Calculated properties

third transition state for Si–N bond breaking in silicon nitride wet etching by aqueous NH<sub>2</sub>O⁻ (cluster model Si(NHSiH<sub>3</sub>)<sub>3</sub>-NH<sub>2</sub>), 3 further explicit waters, etchant at 1 mol/L, associative path; at this point: Si-O forms / B3LYP-D4/C-PCM / internuclear distance of the scissile Si–N bond to the leaving group: 2.019 Å / magnitude of the imaginary frequency ν‡: 73 cm^-1 / Si-O distance (forming bond): 2.757 Å / entering group–reaction centre–leaving group angle: 79 degrees
the second transition state in the aqueous cleavage of the Si-N bond of Si(NH2)2F-NHSiH3 (a cluster model of silicon nitride) by OH⁻, 1 further explicit water, etchant at 1 mol/L, associative path; at this point: H transfer / B3LYP-D4/C-PCM / internuclear distance of the scissile Si–N bond to the leaving group: 1.994 Å / magnitude of the imaginary frequency ν‡: 816 cm^-1
first transition state (TS1) for breaking the Si-N bond of the Si3N4 model cluster Si(NH<sub>2</sub>)(OH)<sub>2</sub>-NHSiH<sub>3</sub> with HF<sub>2</sub>⁻(aq), 3 further explicit waters, etchant at 1 mol/L, associative path; at this point: Si-F forms / B3LYP-D4/C-PCM / internuclear distance of the scissile Si–N bond to the leaving group: 1.694 Å / magnitude of the imaginary frequency ν‡: 134 cm^-1 / Si-F distance (forming bond): 2.388 Å / entering group–reaction centre–leaving group angle: 80 degrees
sixth transition state in the aqueous cleavage of the Si-N bond of Si(NH2)2F-NHSiH3 (a cluster model of silicon nitride) by water (helped by H2PO4⁻), 3 further explicit waters, etchant at 1 mol/L, associative path; at this point: H transfer / B3LYP-D4/C-PCM / internuclear distance of the scissile Si–N bond to the leaving group: 1.778 Å / magnitude of the imaginary frequency ν‡: 564 cm^-1
third intermediate in the aqueous cleavage of the Si-N bond of Si(NH2)(OH)2-NH2 (a cluster model of silicon nitride) by acid hydrolysis with H3O⁺, 3 further explicit waters, etchant at 1 mol/L, associative path; at this point: adduct / B3LYP-D4/C-PCM / internuclear distance of the scissile Si–N bond to the leaving group: 1.973 Å
sixth transition state in the aqueous cleavage of the Si-N bond of Si(NH2)3-NHSi(OH)3 (a cluster model of silicon nitride) by HF with H3O⁺, 3 further explicit waters, etchant at 1 mol/L, its parts already together, associative path; at this point: 2 H transfers / B3LYP-D4/C-PCM / internuclear distance of the scissile Si–N bond to the leaving group: 1.975 Å / magnitude of the imaginary frequency ν‡: 1023 cm^-1
second intermediate in the aqueous cleavage of the Si-N bond of Si(NH2)2F-NHSiH3 (a cluster model of silicon nitride) by water (helped by F⁻), 3 further explicit waters, etchant at 1 mol/L, associative path; at this point: adduct / B3LYP-D4/C-PCM / internuclear distance of the scissile Si–N bond to the leaving group: 1.741 Å / Si–O distance to the incoming group: 1.663 Å / angle between the newly formed bond and the leaving-group bond: 120 degrees
third intermediate in the aqueous cleavage of the Si-N bond of Si(NH2)3-NHSiH3 (a cluster model of silicon nitride) by water (helped by H2SO4), 3 further explicit waters, etchant at 1 mol/L, its parts already together, associative path; at this point: adduct / B3LYP-D4/C-PCM / internuclear distance of the scissile Si–N bond to the leaving group: 1.710 Å / Si–O distance to the incoming group: 1.639 Å / angle between the newly formed bond and the leaving-group bond: 125 degrees
transition state of the gas-phase reaction Si(CH3)3(N(CH3)2) + cyclo[CH2SiH2CH2SiH2] → Si(CH3)3(CH2SiH2CH2SiH2N(CH3)2), singlet path; second reactant: a molecular model of a carbosilane ring of two Si; surface modeled: a low-k organosilicate / ωB97X-D3(BJ) / bond-breaking Si···N distance: 1.89 Å / bond order (Mayer) of the Si–N bond undergoing cleavage: 0.69 / bond-breaking Si···C distance: 2.50 Å / bond order (Mayer) of the Si–C bond undergoing cleavage: 0.37 / Si-C distance (forming bond): 2.59 Å / Mayer bond order of the forming Si-C bond: 0.35
the third transition state in the aqueous cleavage of the Si-N bond of Si(NHSiH3)2(OH)-NHSiH3 (a cluster model of silicon nitride) by water (helped by H2PO4⁻), 3 further explicit waters, etchant at 1 mol/L, associative path; at this point: Si-N breaks / B3LYP-D4/C-PCM / internuclear distance of the scissile Si–N bond to the leaving group: 2.329 Å / magnitude of the imaginary frequency ν‡: 98 cm^-1
the transition state of the gas-phase reaction C6H5NH2 + SiCl(OSiH3)3 → HCl + Si(OSiH3)3(NHC6H5), singlet path, step 1 of 2; second reactant: a molecular model of a chloride; surface modeled: silica / ωB97X-D3(BJ) / r_Si–N (bond formed during the reaction): 1.98 Å / Mayer bond order for the silicon–nitrogen bond established in the course of the reaction: 0.69
second intermediate in the aqueous cleavage of the Si-N bond of Si(NHSiH3)3-NH2 (a cluster model of silicon nitride) by H3PO4 with H3O⁺, 3 further explicit waters, etchant at 1 mol/L, its parts already together, associative path; at this point: adduct / B3LYP-D4/C-PCM / internuclear distance of the scissile Si–N bond to the leaving group: 2.011 Å / Si–O distance to the incoming group: 1.776 Å / angle between the newly formed bond and the leaving-group bond: 174 degrees
intermediate INT1 of aqueous-phase Si–N bond scission by NH<sub>2</sub>O⁻ in the Si3N4 model cluster Si(NH<sub>2</sub>)<sub>2</sub>(OH)-NHSiH<sub>3</sub>, 3 further explicit waters, etchant at 1 mol/L, associative path; at this point: adduct / B3LYP-D4/C-PCM / internuclear distance of the scissile Si–N bond to the leaving group: 1.751 Å
TS2 for Si–N bond cleavage in Si(CH<sub>3</sub>)<sub>2</sub>(NH<sub>2</sub>)-NHSiH<sub>3</sub> (SiCN cluster model) by aqueous HF<sub>2</sub>⁻, 3 further explicit waters, etchant at 1 mol/L, associative path; at this point: 2 H transfers / B3LYP-D4/C-PCM / internuclear distance of the scissile Si–N bond to the leaving group: 1.856 Å / magnitude of the imaginary frequency ν‡: 874 cm^-1
sixth intermediate in the aqueous cleavage of the Si-N bond of Si(NH2)2(OH)-NHSiH3 (a cluster model of silicon nitride) by HF, 3 further explicit waters, etchant at 1 mol/L, associative path; at this point: adduct / B3LYP-D4/C-PCM / internuclear distance of the scissile Si–N bond to the leaving group: 2.130 Å / Si–F distance to the incoming group: 1.723 Å / angle between the newly formed bond and the leaving-group bond: 83 degrees
first intermediate in the aqueous cleavage of the Si-N bond of SiF3-N(SiH3)2 (a cluster model of silicon nitride) by HF2⁻ with NH4⁺, 3 further explicit waters, etchant at 1 mol/L, its parts already together, associative path; at this point: adduct / B3LYP-D4/C-PCM / internuclear distance of the scissile Si–N bond to the leaving group: 1.728 Å
third intermediate in the aqueous cleavage of the Si-N bond of Si(NH2)F2-N(SiH3)2 (a cluster model of silicon nitride) by HF with H3O⁺, 3 further explicit waters, etchant at 1 mol/L, its parts already together, associative path; at this point: adduct / B3LYP-D4/C-PCM / internuclear distance of the scissile Si–N bond to the leaving group: 1.953 Å / Si–O distance to the incoming group: 1.804 Å / angle between the newly formed bond and the leaving-group bond: 91 degrees
the eighth transition state in the aqueous cleavage of the Si-N bond of Si(NHSiH3)2F-NHSiH3 (a cluster model of silicon nitride) by water (helped by H3PO4), 3 further explicit waters, etchant at 1 mol/L, associative path; at this point: Si-N breaks / B3LYP-D4/C-PCM / internuclear distance of the scissile Si–N bond to the leaving group: 2.591 Å / magnitude of the imaginary frequency ν‡: 105 cm^-1
transition state 3 for aqueous-phase rupture of the Si–N bond by H₂O with NH<sub>3</sub> assistance in a SiF<sub>3</sub>-NHSiH<sub>3</sub> cluster representing silicon nitride, 3 further explicit waters, etchant at 1 mol/L, associative path; at this point: H transfer / B3LYP-D4/C-PCM / internuclear distance of the scissile Si–N bond to the leaving group: 1.822 Å / magnitude of the imaginary frequency ν‡: 442 cm^-1
third transition state of HCl attack on the silicon nitride model cluster Si(NH<sub>2</sub>)<sub>2</sub>F-NHSiH<sub>3</sub> in aqueous solution (Si–N cleavage pathway), 3 further explicit waters, etchant at 1 mol/L, its parts already together, associative path; at this point: H transfer / B3LYP-D4/C-PCM / internuclear distance of the scissile Si–N bond to the leaving group: 1.808 Å / magnitude of the imaginary frequency ν‡: 858 cm^-1
the fifth intermediate in the aqueous cleavage of the Si-N bond of SiF3-N(SiH3)2 (a cluster model of silicon nitride) by H2PO4⁻, 3 further explicit waters, etchant at 1 mol/L, associative path; at this point: adduct / B3LYP-D4/C-PCM / internuclear distance of the scissile Si–N bond to the leaving group: 1.998 Å
the second intermediate in the aqueous cleavage of the Si-N bond of Si(OSiH3)(NH2)2-NHSiH3 (a cluster model of silicon oxynitride) by water (helped by H3PO4), 3 further explicit waters, etchant at 1 mol/L, associative path; at this point: adduct / B3LYP-D4/C-PCM / internuclear distance of the scissile Si–N bond to the leaving group: 1.722 Å
fourth transition state in the aqueous cleavage of the Si-N bond of Si(NH2)2-NH in the ring Si(NH2)2NH(SiH2NH)2 (a cluster model of silicon nitride) by water (helped by H3PO4), 3 further explicit waters, etchant at 1 mol/L, associative path; at this point: H transfer / B3LYP-D4/C-PCM / internuclear distance of the scissile Si–N bond to the leaving group: 1.969 Å / magnitude of the imaginary frequency ν‡: 949 cm^-1
second transition state in the aqueous cleavage of the Si-N bond of Si(OH)3-NH2 (a cluster model of silicon nitride) by NH2OH (by its O), 3 further explicit waters, etchant at 1 mol/L, associative path; at this point: H transfer / B3LYP-D4/C-PCM / internuclear distance of the scissile Si–N bond to the leaving group: 1.958 Å / magnitude of the imaginary frequency ν‡: 961 cm^-1
fourth transition state in the aqueous cleavage of the Si-N bond of SiF3-NHSiH3 (a cluster model of silicon nitride) by NH3, 3 further explicit waters, etchant at 1 mol/L, associative path; at this point: Si-N breaks / B3LYP-D4/C-PCM / internuclear distance of the scissile Si–N bond to the leaving group: 3.116 Å / magnitude of the imaginary frequency ν‡: 64 cm^-1
the third intermediate in the aqueous cleavage of the Si-N bond of Si(NH2)2F-NHSiH3 (a cluster model of silicon nitride) by HF with H3O⁺, 3 further explicit waters, etchant at 1 mol/L, its parts already together, associative path; at this point: adduct / B3LYP-D4/C-PCM / internuclear distance of the scissile Si–N bond to the leaving group: 1.812 Å / Si–O distance to the incoming group: 1.771 Å / angle between the newly formed bond and the leaving-group bond: 90 degrees
third transition state in the aqueous cleavage of the Si-N bond of SiH3-NHSiH3 (a cluster model of hydrogen-rich nitride or polysilazane) by water, 3 further explicit waters, in pure water, associative path; at this point: Si-N breaks and Si-O breaks / B3LYP-D4/C-PCM (remark: a structure keeps a stray imaginary mode) / internuclear distance of the scissile Si–N bond to the leaving group: 1.911 Å / magnitude of the imaginary frequency ν‡: 90 cm^-1
TS1 of Si(NH<sub>2</sub>)<sub>3</sub>-NH<sub>2</sub> + H2O (silicon nitride cluster model, Si–N cleavage, HF-assisted, aq.), 3 further explicit waters, etchant at 1 mol/L, associative path; at this point: Si-O forms / B3LYP-D4/C-PCM / internuclear distance of the scissile Si–N bond to the leaving group: 1.704 Å / magnitude of the imaginary frequency ν‡: 128 cm^-1 / Si-O distance (forming bond): 2.399 Å / entering group–reaction centre–leaving group angle: 87 degrees
transition state of the gas-phase reaction Si(CH3)3(N(CH3)2) + SiH(NH2)3 → SiH(CH3)3 + Si(NH2)3(N(CH3)2), singlet path; second reactant: a molecular model of a hydride on nitride; surface modeled: silicon nitride / ωB97X-D3(BJ) / bond-breaking Si···N distance: 2.08 Å / bond order (Mayer) of the Si–N bond undergoing cleavage: 0.52 / bond-breaking Si···H distance: 1.90 Å / bond order (Mayer) of the Si–H bond undergoing cleavage: 0.25 / Si-H distance (forming bond): 1.60 Å / Mayer bond order of the forming Si-H bond: 0.66
fifth transition state in the aqueous cleavage of the Si-N bond of Si(NH2)3-NHSi(CH3)3 (a cluster model of SiCN) by water (helped by H3PO4), 3 further explicit waters, etchant at 1 mol/L, associative path; at this point: H transfer / B3LYP-D4/C-PCM (remark: the vibrations don't confirm a saddle) / internuclear distance of the scissile Si–N bond to the leaving group: 1.746 Å / magnitude of the imaginary frequency ν‡: 24 cm^-1
first transition state in the aqueous cleavage of the Si-N bond of Si(NHSiH3)2(NH2)-NHSiH3 (a cluster model of silicon nitride) by F⁻, 3 further explicit waters, etchant at 1 mol/L, associative path; at this point: Si-F forms / B3LYP-D4/C-PCM / internuclear distance of the scissile Si–N bond to the leaving group: 1.731 Å / magnitude of the imaginary frequency ν‡: 114 cm^-1 / Si-F distance (forming bond): 2.252 Å / entering group–reaction centre–leaving group angle: 80 degrees
first transition state encountered when aqueous F⁻ breaks the Si-N bond of Si(CH<sub>2</sub>SiH<sub>3</sub>)(OH)<sub>2</sub>-NHSiH<sub>3</sub> (a cluster representing SiCN), 3 further explicit waters, etchant at 1 mol/L, associative path; at this point: Si-F forms / B3LYP-D4/C-PCM / internuclear distance of the scissile Si–N bond to the leaving group: 1.732 Å / magnitude of the imaginary frequency ν‡: 121 cm^-1 / Si-F distance (forming bond): 2.171 Å / entering group–reaction centre–leaving group angle: 82 degrees